clean Mo(110) surface, C atom (bonded to 3 H and C) of intact adsorbed Si(nPr)(OMe)3, coverage 0.65 per nm² / PBEsol ΔSCF on r2SCAN+rVV10 geometries (remark: its lab check passed, but had no case like this; at best metastable, as a reacted form is lower; a charge-transfer final state, so the main line may lie higher) / BE(C 1s) relative to the Fermi edge with single-line experimental calibration 286.44 eV
hafnium silicate (HfSiO4) (I41/amd), B–La complex (B_Si–La_Hf), charge 0, Cs symmetry / HSE06 at r2SCAN's lattice / interatomic distance d_B–O from the defect B, averaged over 2 adjacent O atoms 1.375 angstrom
H abstraction from (CH3)3CNH2* forming CH3C(CH2)(CH3)NH2* and H* on Ru(0001) functionalized with 2.5 acac per nm², 1.59 nm² cell, acac: acetylacetonate / harmonic transition-state theory on r2SCAN+rVV10//rev-vdW-DF2 (remark: the same calculation in rev-vdW-DF2 missed its lab check on clean surfaces' barriers; any barrier to entering the layer is left out; may be too fast, as any rise to the separated fragments isn't counted) / log10(sr) at 300 °C, with sr the reactive sticking coefficient without blocking by the layer -0.6
Ta at the Σ7 (111) twist grain boundary in fcc Cu, one solute atom per 1.16 nm² / DFT (r2SCAN) (remark: not checked against measurements) / surface binding energy of the solute relative to a substitutional site in bulk Cu, negative for binding, for the site inherited from the cleaved boundary 0.38 eV
bare (100)-oriented germanium surface with asymmetric dimers in a primitive (2×2) pattern, N atom (in C9H17N2Zr; bonded to 2 C and Zr) of the adsorbed product of the step ZrCp(NMe2)3 → Zr(C5H5)(NMe2)2* + NMe2*, coverage 0.78 per nm² / PBEsol ΔSCF on r2SCAN+rVV10 geometries (remark: not checked against measurements; the product may have lower forms) / N 1s BE shift relative to the average over 3 N atoms with 2 C and one Zr neighbor in free ZrCp(NMe2)3 molecules 0.43 eV
IGZO (InGaZnO4) (P2/m), W–F complex (W_In–F_i), Ga and Zn ordered in rows, charge +1, spin 1/2, on the In site with 6 O at a mean 2.19 Å, about Cs symmetry, nucleus: Ga with 5 O at 1.86 to 2.09 Å, 3.64 Å from the atom with the most spin / DD-PBE0 on HSE06 geometries (remark: sensitive to the k-mesh) / ⁶⁹Ga quadrupole coupling constant 23.3 MHz / spin-up minus spin-down electron count in the atom's Voronoi cell 0.001 electrons
adsorbed NH3 on Rh(111) with preadsorbed CO at 9.9 per nm², 1.01 nm² cell / r2SCAN+rVV10//rev-vdW-DF2 (remark: the same calculation in rev-vdW-DF2 missed its lab check on clean surfaces; the slab's lower magnetic state isn't used) / adsorption energy (negative values indicate binding) -1.77 eV / E_ads − E_ads(clean surface), positive if weaker -0.51 eV
amorphous In-Ga oxide (In:Ga = 1:5), Ga atom (bonded to 4 O; 3.84 Å from the defect) at an O vacancy holding one H (charge -1; as H on metal; the missing O was bonded to 1 In and 2 Ga; nearest metals Ga at 1.3 Å, Ga at 1.8 Å, In at 2.4 Å, Ga at 3.1 Å and Ga at 3.6 Å) / DFT (r2SCAN) (remark: such values missed their lab check; a learned potential made the glass; the structure isn't a minimum in HSE06; it may ionize in a larger cell; metals trap two of the electrons, and in HSE06 such forms are almost never as stable as charge +1) / ⁷¹Ga quadrupolar coupling constant C_Q -19.0 MHz / quadrupolar asymmetry parameter ηQ 0.47
Ga-Zn-O in the amorphous phase (Ga:Zn at. ratio 1:1), Ga atom (bonded to 4 O; 3.67 Å from the defect) at an O vacancy (charge 0; the missing O was bonded to 1 Ga and 2 Zn; nearest metals Ga at 1.4 Å, Zn at 1.5 Å, Zn at 1.8 Å, Ga at 3.3 Å and Ga at 3.4 Å) / DFT (r2SCAN) (remark: such values missed their lab check; a learned potential made the glass) / ⁷¹Ga quadrupolar coupling constant C_Q -12.7 MHz / quadrupolar asymmetry parameter ηQ 0.30
(101) surface of α-cristobalite SiO2 with 4.9 Q³ silanols/nm², band of the rock of CH3 bonded to Mo (mixed with the Mo-C stretch of CH3 bonded to Mo; the lower in wavenumber of 2 such; one mode per cell) at the reacting site after the step O-MoCl4* + AlMe3 → O-MoMeCl3* + AlMe2Cl (earlier: MoCl5 binds at O-H and loses Cl as HCl), 1.6 nm² cell / r2SCAN+rVV10 (remark: not checked against measurements; the product may have lower forms) / IR intensity per cell from the dynamic dipole normal to the surface 4.4 km/mol
splitting of surface-bound CHNH2 into surface-bound CNH2 and one hydrogen adatom on the molybdenum/silicon-terminated (110) face of tetragonal MoSi2 / r2SCAN+rVV10//rev-vdW-DF2 (remark: not checked against measurements) / reaction energy relative to isolated adsorbed species, without coadsorbate interactions -0.32 eV
rutile TiO2 (P42/mnm), Mg on Ti's site next to a vacancy of O, charge -1, spin 1/2, about C1 symmetry, nucleus: O with 3 Ti at 1.88 to 2.05 Å, 2.05 Å from the atom with the most spin, mean of 2 alike / r2SCAN on HSE06 geometries / ¹⁷O quadrupole coupling constant 1.29 MHz / spin-up minus spin-down electron count in the atom's Voronoi cell 0.010 electrons
solid Os2(C5HF6N2)2(CO)6 (C5HF6N2 has SMILES FC(F)(F)c1cc(C(F)(F)F)[n-]n1), molecular crystal, space group P-421m, 2 formula units per primitive cell / rev-vdW-DF2 (remark: this method missed its lab check on differences between like compounds; melting and decomposition are ignored; this method overstates metal-organics' vapor pressures, on average over tenfold; this functional's sublimation energies depend on the pseudopotentials) / decadic logarithm of the saturation pressure p_sat in Pa at 75 °C 0.3 / decadic logarithm of the saturation pressure p_sat in Pa at 125 °C 2.6 / decadic logarithm of the saturation pressure p_sat in Pa at 175 °C 4.3
carbon substituting for oxygen near the interface of amorphous SiO2 on amorphous InGaZnO4, 1.7 Å into the amorphous InGaZnO4 from interface 1 / hybrid DFT (HSE06) (remark: one site in one model; one charge is only metastable; includes a wider rearrangement of the stack; an unsure charge correction; this method missed its lab check) / +4/+3 trap level above the valence band edge of amorphous InGaZnO4 4.10 eV
a-InGaZnO (In:Ga:Zn = 2:3:1), O atom (of a hydroxyl; neighbours Zn at 2.23 Å (which has 5 O), Ga at 2.32 Å (5 O), In at 2.39 Å (6 O), In at 2.45 Å (6 O); H at 0.971 Å; 0.97 Å from the defect) at an O vacancy holding two H (charge +2; as one H on metal and a hydroxyl; the missing O was bonded to 1 In and 2 Ga; nearest metals Ga at 1.9 Å, In at 2.1 Å, Ga at 2.5 Å, In at 3.1 Å and Ga at 3.5 Å) / HSE06 ΔSCF on r2SCAN geometries (remark: a learned potential made the glass; without the cell's charged background, about 0.2 eV higher per unit of positive charge) / O 1s binding energy relative to the average for oxygen in the defect-free film 1.34 eV
gas-phase dissociative electron attachment e⁻ + MgCp(vinyl) → MgCp + C2H3⁻ / CCSD(T)//ωB97X-D3(BJ) (remark: not checked against measurements) / thermodynamic threshold energy at 0 K 2.45 eV